DFT-PBE run on IrRhCu₆ (space group #187) finished: density of states N(E) averaged over approximately E_F ± 0.4 eV = 0.808 states/eV per atom
revPBE+D3(BJ) run on In₃Al₂As₂Sb₃(11-20) surface (space group #160), 6.7 Å thick film finished: E_vac − E_CBM = 4.3 eV
DFT (LDA) run on TaMo₄(110) surface (space group #87), 9.9 Å thick film finished: computed E_g = 0.0 eV
PET-OMat-S (machine-learned potential) run on zinc-blende Si₀.₅Ge₀.₅ finished: VRH shear modulus G = 53.16 GPa, isotropic Young's modulus in the Voigt–Reuss–Hill (VRH) scheme = 128.1 GPa, ΔH_mix from the Fd-3m end members Ge and Si = 25.58 meV per atom, polycrystalline Poisson's ratio ν (Hill average) = 0.205, longitudinal acoustic velocity (polycrystalline average) = 6.133 km/s, transverse wave speed c_T in a polycrystalline solid = 3.736 km/s
r2SCAN+rVV10 run on SnSSe (space group #156), 2D sheet, 1 layer thick finished: computed direct gap E_g,dir = 1.676 eV
PBE+D3(BJ) run on Ga2TeSe (space group R3m), sheet, 1 layer (remark: doubtful) finished: E_vac − E_CBM = 3.8 eV
DFT-PBEsol run on CdGeN₂(11-20) surface (space group #156), 6.6 Å thick film finished: E_surf = 0.7 J/m²
PBE+D3(BJ) run on TaWS₄ (space group #51), 2D sheet, 2 monolayers finished: electron work function = 5.8 eV
PBE+D3(BJ) run on Sb₄Se₃SI₄ (space group #6) finished: hole eff. mass (directional harmonic avg.) = 1.001 m_0, SbSeI–SbSI mixing energy (Pnma endmembers as reference) = 1.877 meV per atom
DFT (LDA) run on Hf₂ZrTiCl₁₆ (space group #1) (remark: doubtful: it includes the strain energy of another functional's geometry) finished: HfZrCl₈–HfTiCl₈ mixing energy (P-1 endmembers as reference) = 0.573 meV per atom
DFT-PBE run on InAl₂Ga₃N₆ (space group #8) finished: hole eff. mass (directional harmonic avg.) = 0.602 m_0, InGa₅N₆–InAl₅N₆ mixing energy (Cm endmembers as reference) = -2.007 meV per atom
PBE+D3(BJ) run on NbWMo₂S₈ (space group #6) finished: heat of formation = -1.0 eV/atom
RPBE run on Zn2SeS (space group P-4m2) finished: mean atomic volume = 23 A^3/atom
DFT-r2SCAN run on RhGe(001) surface (space group #62), 6.5 Å thick film (remark: doubtful: it includes the strain energy of another functional's geometry) finished: E_surf = 1.7 J/m²
PET-OMat-S (machine-learned potential) run on NbWS₂Se₂ (space group #8), Sb-on-S substitution (Sb(S)) (next to 2 Nb and 1 W), 1 out of 12 (remark: doubtful: it includes the strain energy of another functional's geometry) finished: substitution energy E_sub = 2.4 eV
vdW-DF-cx run on Cu₃Sn (space group #194) finished: density of states N(E) averaged over approximately E_F ± 0.2 eV = 0.246 states/eV per atom
DFT-PBEsol run on ordered InP₀.₅As₀.₅(110) surface (space group #122), 8.4 Å thick film finished: E_surf = 0.6 J/m²
PBE+D3(BJ) run on TiPtSSe₃ (space group #156), neutral Se-site vacancy (V(Se)) (site 3 of 3), supercell size: 24 atoms finished: density of states N(E) averaged over approximately E_F ± 0.4 eV = 0.386 states/eV per atom
DFT-PBE run on ZrSiO₄ (space group #216), Ga-on-Si substitution (Ga(Si)), 1 out of 4 finished: computed maximum gap around the Fermi energy = 4.765 eV, computed E_gap (HOMO-LUMO) = 0.000 eV; vs observed: undoped ZrSiO4 (body-centred tetragonal, I41/amd): band gap 6.5 eV (approximate)
revPBE run on FeRu₃ (space group #221) (remark: doubtful: it includes the strain energy of another functional's geometry) finished: ΔH_mix from the Fm-3m end members Ru and Fe = -2.148 meV per atom
optB88-vdW run on O'3-NaNiO2 (space group C2/m), (100) surface, 5.0 Å film (remark: doubtful: the cells may differ in a second way, such as a distortion that only some of them made, so their differences needn't come from the stated change) finished: highest spin magnetic moment among all atomic sites = 0.626 μB
DFT-PBEsol run on Mg2Zn3S5 (space group Cm), neutral Zn-on-Mg antisite (site 2 of 2), 30-atom cell finished: computed maximum gap around the Fermi energy = 2.233 eV, computed E_gap (HOMO-LUMO) = 2.233 eV
PBEsol+D3 run on Sb₆SSe₄Te₄, Si-on-Sb substitution (Si(Sb)) (site 3 of 4) in a sheet, x_Si = 16.7% (remark: doubtful) finished: total magnetization of the cell = 0.220 μB, highest spin magnetic moment among all atomic sites = 0.030 μB
DFT-PBEsol run on NaBiTi₂O₆ (space group #146), neutral Ti-site vacancy (V(Ti)) (6-fold site), supercell size: 30 atoms finished: total magnetization of the cell = 2 μB, highest spin magnetic moment among all atomic sites = 0.676 μB
DFT-PBEsol run on ordered Ge₀.₂Si₀.₈ (space group #160), neutral Ge-site vacancy (V(Ge)) (site 2 of 2), supercell size: 30 atoms finished: computed E_gap (HOMO-LUMO) = 0.000 eV
HSE06@PBE run on CdInAlS₄, 2D sheet finished: computed maximum gap around the Fermi energy = 1.933 eV, computed E_gap (HOMO-LUMO) = 1.933 eV
DFT-PBEsol run on NbSiC2 (space group R3m), (11-20) surface, 6.4 Å film finished: E_vac − E_CBM = 4.1 eV
DFT-r2SCAN run on Mg₃Zn₂CdTe₆(10-10) surface (space group #157), 13.4 Å thick film finished: E_surf = 0.3 J/m²
DFT-r2SCAN run on α-Al₂O₃, neutral O self-interstitial (Oᵢ), supercell of 40 atoms, under aluminum-rich conditions finished: formation energy E_f = 9.5 eV
DFT-PBEsol run on GaAs finished: computed E_gap (HOMO-LUMO) = 0.016 eV
MACE-MPA-0 (machine-learned potential) run on Al2AsBi (space group P3m1), (11-20) surface, 12.8 Å film finished: E_surf = 0.3 J/m²
LAK run on Cd₂Zn₃S₃Se₂(11-20) surface (space group #160), 3.9 Å thick film finished: E_vac − E_CBM = 3.3 eV